With r2SCAN, we obtain for Si substituting for Ge in La2Ni4GeP3 [P-4m2] (1 in 4) a lattice constant a of 4.073 angstrom, a lattice parameter c of 9.433 angstrom, an average distance from the impurity site to the 4 nearest atoms of 2.293 angstrom and a volumetric strain based on volume per atom of -0.429 %. With mBEEF, we obtain for the (0 1 0) surface of orthorhombic TaZrC$_{2}$ [No. 59] (film 6.8 angstroms in thickness) a WF of 3.47 eV. Calculations on the (110) surface of VIr3In2 [P4/mmm] (8.2 Å film) with r2SCAN yield a WF of 4.66 eV. With HSE06, we obtain for neutral V$_\text{Fe}$ (site 3 of 3) in tetragonal IrFe$_{3}$Sr$_{4}$Si$_{4}$ [No. 115] (24 atoms per supercell) an average DOS within approximately ±0.4 eV of the Fermi level of 0.539 states/eV per atom.